First-principles data

Pb2Sn2S3Te in P-1, neutral Sn vacancy, 32-atom cell, from the pure elements / SCAN (remark: doubtful: it includes the strain energy of another functional's geometry) / energy of formation: 0.5 eV
Ta4WC2N3 in No. 156, neutral tantalum vacancy defect (Vac_Ta) (site 2 of 4), 40-atom cell, from the pure elements / HSE06 (remark: doubtful: it includes the strain energy of another functional's geometry) / energy of formation: 4.4 eV
SnGe7 in No. 146, neutral germanium vacancy defect (Vac_Ge) (site 3 of 3), 32-atom cell, Ge-rich / r2SCAN / energy of formation: 0.8 eV
Sc5Si3 in P63/mcm, neutral Sc vacancy (8-fold site), 32-atom cell, Si-rich / LDA (remark: doubtful: it includes the strain energy of another functional's geometry) / energy of formation: 1.9 eV
BaScP2O8 in No. 164, neutral lithium at an interstitial site (Li_i), 36-atom cell, from the pure elements / TM (remark: doubtful: it includes the strain energy of another functional's geometry) / energy of formation: -4.5 eV
Sc2SiS in No. 63, neutral scandium vacancy defect (Vac_Sc) (7-fold site), 32-atom cell, from the pure elements / HSE06 (remark: doubtful: it includes the strain energy of another functional's geometry) / energy of formation: 3.0 eV
NiBi2O6 in Pnnm, neutral Bi interstitial, 36-atom cell, from the pure elements / HSE06 (remark: doubtful: it includes the strain energy of another functional's geometry) / energy of formation: -2.4 eV
NbW2Mo2S10, neutral sulfur vacancy defect (Vac_S) (next to 2 Mo and 1 Nb) in a sheet, 30-atom cell, from the pure elements / PBEsol / energy of formation: 2.9 eV
TiHf2NbO8 in No. 1, neutral oxygen vacancy defect (Vac_O) (site 3 of 4), 36-atom cell, from the pure elements / r2SCAN (remark: doubtful: it includes the strain energy of another functional's geometry) / energy of formation: 5.9 eV
HgZnS2 in No. 6, neutral sulfur vacancy defect (Vac_S) (site 2 of 6), 24-atom cell, from the pure elements / r2SCAN / energy of formation: 1.4 eV
La2Mn2CGe2 in C2/m, neutral Ge vacancy, 28-atom cell, from the pure elements / r²SCAN-L (remark: doubtful: it includes the strain energy of another functional's geometry) / energy of formation: 1.2 eV
CaPt3P in No. 6, neutral platinum vacancy defect (Vac_Pt) (9-fold site), 30-atom cell, from the pure elements / HSE06 (remark: doubtful: it includes the strain energy of another functional's geometry) / energy of formation: 1.3 eV